First-principles data

amorphous InGaZnO₄ generated with a cooling rate of 270 K/ps, O atom (bonded to 1 In and 3 Ga; to 1 In and 2 Ga without the defect; 2.83 Å from the defect) at an O vacancy holding one H (charge +1; as H on metal; the missing O was bonded to 1 In and 2 Ga; nearest metals Ga at 1.8 Å, Ga at 2.0 Å, In at 2.5 Å, In at 3.2 Å and Zn at 3.2 Å) by DFT (r2SCAN) (remark: such values missed their lab check; a learned potential made the glass; includes a lasting rearrangement of the glass; the sign means little, as η is near 1) → quadrupole coupling C_Q of ¹⁷O 3.93 MHz, field-gradient asymmetry η 0.98
a-InGaZnO (In:Ga:Zn = 3:1:2), O atom (bonded to 1 In, 1 Ga and 1 Zn; 3.12 Å from the defect) at interstitial H (charge -1; as a hydroxyl; nearest metals In at 2.6 Å, In at 2.6 Å, Ga at 2.7 Å, Zn at 2.8 Å and In at 3.1 Å) by HSE06 on r²SCAN geometries (remark: such values missed their lab check; a learned potential made the glass; it may ionize in a larger cell; metals trap two of the electrons, and in HSE06 such forms are almost never as stable as charge +1) → quadrupole coupling C_Q of ¹⁷O 4.92 MHz
amorphous form of Ga₂O₃, O atom (bonded to 3 Ga at 1.83 to 1.88 Å), quenched structure 4, no defects by r²SCAN with semicore states (remark: such values missed their lab check; a learned potential made the glass) → quadrupole coupling C_Q of ¹⁷O 6.28 MHz
amorphous In-Ga-Zn oxide (In:Ga:Zn = 1:2:1), O atom (bonded to 3 Ga; 3.35 Å from the defect) at interstitial H (charge -1; as a hydroxyl; nearest metals Zn at 2.3 Å, Ga at 2.4 Å, Zn at 2.9 Å, In at 2.9 Å and Ga at 3.0 Å) by LAK on r²SCAN geometries (remark: such values missed their lab check; a learned potential made the glass; metals trap two of the electrons, and in HSE06 such forms are almost never as stable as charge +1; includes a lasting rearrangement of the glass) → quadrupole coupling C_Q of ¹⁷O 4.75 MHz
amorphous Ga-Zn-O with Ga:Zn = 1:5, O atom (bonded to 1 Ga and 2 Zn; 1.86 Å from the defect) at interstitial H (charge +1; as a hydroxyl; nearest metals Ga at 2.3 Å, Zn at 2.6 Å, Ga at 2.7 Å, Zn at 2.9 Å and Zn at 3.1 Å) by HSE06 on r²SCAN geometries (remark: such values missed their lab check; a learned potential made the glass; the sign means little, as η is near 1) → quadrupole coupling C_Q of ¹⁷O 3.68 MHz
a-InGaZnO (In:Ga:Zn = 4:2:3), O atom (bonded to 2 In and 1 Ga; 2.39 Å from the defect) at interstitial H (charge -1; as H on metal; nearest metals Ga at 1.8 Å, In at 1.8 Å, Zn at 2.5 Å, In at 2.8 Å and Ga at 2.8 Å) by DFT (r2SCAN) (remark: such values missed their lab check; a learned potential made the glass; usually not the lowest form at this charge; the sign means little, as η is near 1) → quadrupole coupling C_Q of ¹⁷O 5.14 MHz, field-gradient asymmetry η 0.92